{"formula": "cobalt metal", "sg": "P63/mmc, no. 194", "case": "ledge along [-12-10] characteristic of vicinal planes tilted towards (0001) from the (10-11) face, unreconstructed, terrace ending in a close pair of planes, one layer high, from the vicinal (30-34) surface with terraces 14.5 Å wide, second lowest-energy edge termination in PBEsol, whose least coordinated atom is Co with 7 neighbours", "xc": "LDA on rescaled PBEsol geometries", "remark": "such dipoles came out smaller than the few measured ones", "electric dipole moment of one repeat length of step (positive for work function change ΔΦ < 0) [D]": 0.122}